According to DFT-LDA, zinc blende Al0.67Sc0.33N doped with 12.5% Y on the cation sites (fully relaxed Al26Sc16Y6N48 supercell, one special quasi-random structure) (remark: not checked against measurements) has an energy relative to the wurtzite phase of 150.5 meV per formula unit. At the r²SCAN+rVV10 level, In-doped rocksalt GaN with 33.3% of the cation sites substituted (fully relaxed Ga32In16N48 supercell, one special quasi-random structure) (remark: this method missed its lab check) shows an energy relative to the wurtzite phase of 720.5 meV per formula unit. At the r²SCAN+rVV10 level, zinc blende AlN with compensating cation and N vacancies on 4.17% and 4.17% of their respective sites (variable-cell relaxation to zero stress, Al46N46 supercell) (remark: not checked against measurements) shows an energy relative to the wurtzite phase of 83.3 meV per formula unit. At the HSE06 on r²SCAN+rVV10 geometries level, rock salt Ga0.75Sc0.25N with compensating vacancies on 2.08% of the cation sites and compensating vacancies on 2.08% of the N sites (fully relaxed Ga35Sc12N47 supercell, one special quasi-random structure) (remark: the same calculation in r2SCAN+rVV10 missed its lab check) shows an energy relative to the wurtzite phase of 449.3 meV per formula unit. At the DFT-LDA level, zinc blende AlN with Mg on 8.33% of the cation sites and Si on 8.33% of the cation sites (stress-free, one quasi-random Al40Mg4Si4N48 cell) (remark: not checked against measurements) shows an energy relative to the wurtzite phase of 21.3 meV per formula unit. At the HSE06 on r²SCAN+rVV10 geometries level, zinc blende GaN co-doped with 4.17% Mg and 2.08% Nb on the cation sites (fully relaxed Ga45Mg2NbN48 supercell, one special quasi-random structure) (remark: not checked against measurements) shows an energy relative to the wurtzite phase of 31.0 meV per formula unit. At the HSE06 on r²SCAN+rVV10 geometries level, the zinc-blende phase of AlN in which magnesium substitutes for 2.08% of the cations and oxygen for 2.08% of the anions (fully relaxed Al47MgN47O supercell, one special quasi-random structure) (remark: not checked against measurements) shows an energy relative to the wurtzite phase of 54.1 meV per formula unit. According to GGA-PBEsol, zinc blende Al0.83Sc0.17N doped with 4.17% Y on the cation sites (fully relaxed Al38Sc8Y2N48 supercell, one special quasi-random structure) (remark: not checked against measurements) has an energy relative to the wurtzite phase of 78.0 meV per formula unit.